DFT results

In the lab, unstrained AlP (cubic, F-43m) shows an electronic permittivity of 7.4. In the lab, unstrained AlP (zincblende, F-43m) shows a refractive index of 3 (300 K). When wurtzite AlP (space group P63mc) (-2.25% biaxial strain in the (0001) plane, other dimensions held) is calculated with PBEsol, the softest optical mode frequency at q = 0 (negative if unstable) is 91.41 cm⁻¹, the relative permittivity ε_r (electronic contribution, averaged over directions) is 8.420, the isotropically averaged refractive index n(λ → ∞) is 2.902 and the refractive index difference n_e − n_o is 0.081.
When the molybdenum rhenium telluride MoReTe4 (space group P-6m2) is calculated with MACE-MPA-0 (machine-learned potential) (remark: doubtful: it includes the strain energy of another functional's geometry), the enthalpy of formation is -0.04 eV atom⁻¹.
When Zr2Fe2GeSb (space group I-42d) (magnetic ordering: ferromagnetic) is calculated with LDA, the density of electronic states g(E) within roughly 0.4 eV on either side of the Fermi level is 1.417 states/eV per atom, the spin polarisation near the Fermi level is -51.87 % and the largest local spin magnetic moment μ_spin is 1.203 μ_B.
We ran PET-MAD-S 1.6+D3(BJ) (machine-learned potential) on KBaBi (space group F-43m) and found that its longitudinal sound velocity v_l (polycrystalline) is 2.706 km s⁻¹, its polycrystalline shear wave velocity is 1.500 km s⁻¹ and its θ_D from elastic constants is 137.1 K.